Simulation summary

Calculations on In migration by the vacancy mechanism in Ti5Si3 [P63/mcm] (on Ti's site, paired with a vacancy of Ti) with RPBE on r2SCAN geometries (remark: not checked against measurements) yield an impurity–vacancy binding energy (positive if attractive) of 0.28 eV.

Calculations on an O atom (bonded to 2 Ga and 1 Zn; 2.84 Å from the defect) at an O vacancy with two H 3.4 and 5.8 Å away (charge +2; as one H on metal and a hydroxyl; the missing O was bonded to 2 Ga and 1 Zn; the metals nearest to the vacant site are Ga at 1.7 Å, Ga at 2.0 Å, Zn at 2.2 Å, Ga at 3.3 Å and Zn at 3.4 Å) in a-Ga-Zn-O (cation ratio Ga:Zn = 2:1) with LAK on r2SCAN geometries (remark: such values missed their lab check; a learned potential made the glass; includes a lasting rearrangement of the glass) yield an oxygen-17 quadrupolar coupling C_Q of 5.58 MHz.

With RPBE//r2SCAN+rVV10, we obtain for a neutral P atom on C's site in H-saturated diamond(110) (A = 1.07 nm² per surface cell) (remark: r2SCAN+rVV10 missed its lab check; a carrier lies partly on the slab's underside; its electronic state is in doubt) a ΔE(5→1) for segregation between atomic layers (negative if favourable) of -1.86 eV, a ΔE_seg, 5th → 2nd atomic layer (< 0 if favourable) of -0.49 eV, an E_seg (atomic layer 5 → 3, negative if favorable) of -0.13 eV, a layer-5-to-layer-4 segregation energy, negative if favored of -0.03 eV and a segregation energy from the fifth atomic layer to the top atomic layer, with that site's H gone to the gas as ½ H2 (negative if favourable) of -3.36 eV.

With transition-state theory with Eckart tunneling on PW6B95-D3(BJ)//ωB97X-D3(BJ), we obtain for the gas-phase protolysis SiH(N(CH3)2)3 + HCOOH → Si(N(CH3)2)3(OCHO) + H2 (remark: the same calculation in ωB97M-V missed its lab check on rates) a common logarithm of the high-pressure limiting rate coefficient in cm³ molecule⁻¹ s⁻¹ at 100 °C of -30.7, a common logarithm of the high-pressure limiting rate coefficient in cm³ molecule⁻¹ s⁻¹ at 200 °C of -27.5, a common logarithm of the high-pressure limiting rate coefficient in cm³ molecule⁻¹ s⁻¹ at 300 °C of -25.4 and a common logarithm of the high-pressure limiting rate coefficient in cm³ molecule⁻¹ s⁻¹ at 400 °C of -23.9.

With HSE06, we obtain for Mo on Zr's site in monoclinic ZrO2 [P21/c] (charge +1, spin 1/2, about C1 symmetry, nucleus: O with 1 Mo at 1.88 Å and 2 Zr at 2.20 to 2.22 Å, 1.88 Å from the atom with the most spin) a ¹⁷O isotropic hyperfine coupling constant of 3.20 MHz, a uniaxial hyperfine constant b of the oxygen-17 nucleus (A∥ = a + 2b) of -7.93 MHz, a ¹⁷O CQ of 3.23 MHz, a η_EFG of 0.63, a N↑ − N↓ in the atom's Voronoi cell of 0.027 electrons and a p-orbital spin population in the atom's PAW sphere of 0.004 electrons.

With PBEsol, we obtain for random substitution of aluminum by germanium in Al3Sc [Pm-3m] (16% of Al sites, equivalent to 12.0 per 100 total lattice sites) a shortest Ge–Ge distance of 2.83 Å, a minimum Ge–Sc nearest-neighbor distance of 2.72 Å, a minimum Ge–Al nearest-neighbor distance of 2.78 Å, a shortest Sc–Sc distance of 3.79 Å, a minimum Sc–Al nearest-neighbor distance of 2.82 Å and a shortest Al–Al distance of 2.80 Å.

Calculations on the reaction SiH2I2* → SiH2I* + I* on Ru/Si-terminated CsCl-type RuSi(110) precovered with 14.4 Si per nm² (0.97 nm² cell) with harmonic transition-state theory on r2SCAN+rVV10//rev-vdW-DF2 (remark: the same calculation in rev-vdW-DF2 missed its lab check on clean surfaces' barriers; the surface itself rearranges) yield a log10 of the site-normalized backward rate constant in s⁻¹ at unit coverages, 300 °C of 0.8.

Calculations on an N dangling bond (backed by two Si) near the interface of Si3N4 on Si(001) (0.0 Å into the Si from interface 2, total charge -1, reaction: N-H + H in a bond of the channel → bare N + H2) with HSE06 (remark: one path at one site in one model; the bonds that change differ from those named; not checked against measurements) yield an energy of the initial state relative to the neutral dangling bond alone, H2 in the gas and an electron at the conduction edge of Si of -1.38 eV and an energy of the transition state relative to the neutral dangling bond alone, H2 in the gas and an electron at the conduction edge of Si of -0.09 eV.